Ga2AsBi [I-42d], (110) facet, 19.1 Å thick film
functional: HSE06
E_vac − E_CBM: 4.0 eV

Sr2Pb [Pnma], (001) surface, 15.1 Å film
functional: r²SCAN+SOC
E_vac − E_CBM: 2.5 eV

ordered In0.4Al0.6N [C2], (100) facet, 14.6 Å thick film
functional: HISS
E_vac − E_CBM: 2.7 eV

tin(IV) oxide [Fd-3m], (001) facet, 9.0 Å thick film
functional: PBEsol
E_vac − E_CBM: 5.2 eV
observed: SnO2 (P42/mnm): electron affinity 4.8 eV

Cd2ZnSeTe2 [Cmc21], (100) surface, 6.6 Å film
functional: r2SCAN
E_vac − E_CBM: 3.7 eV

PbKF2Br [Cmcm], (100) facet, 8.9 Å thick film
functional: N12-SX
E_vac − E_CBM: 1.8 eV

Ti2TeSe6 [C2/m], freestanding sheet, 3 monolayers
functional: HSE06+D3(BJ)
E_vac − E_CBM: 5.0 eV

K2CsAsO4 [I-42m], (100) facet, 9.6 Å thick film
functional: HSE03
E_vac − E_CBM: 2.0 eV

TiHf2Se6 [P-31m], freestanding sheet, 4 monolayers
functional: r²SCAN+rVV10
E_vac − E_CBM: 5.3 eV

NbS2H, Te substituting for S in a sheet, 1 in 18
functional: r2SCAN
remark: doubtful
E_vac − E_CBM: 4.4 eV

SnAu2SrS4 [I222], (100) facet, 6.5 Å thick film
functional: HSE06
E_vac − E_CBM: 3.3 eV

CdGa2HfO6 [P-3m1], (11-20) surface, 6.8 Å film
functional: HSE06
E_vac − E_CBM: 3.3 eV

W2SeTe3 [P2/m], sheet, 1 layer
functional: TASK
remark: doubtful
E_vac − E_CBM: 3.5 eV

Al3GaBAs5 [Imm2], (100) facet, 7.7 Å thick film
functional: HSE06
E_vac − E_CBM: 4.2 eV

Ni2SrF6 [P-31m], (11-20) facet, 5.2 Å thick film
functional: HSE06
E_vac − E_CBM: 3.1 eV

HfSeTe, freestanding sheet
functional: r²SCAN+D3(BJ)
E_vac − E_CBM: 4.8 eV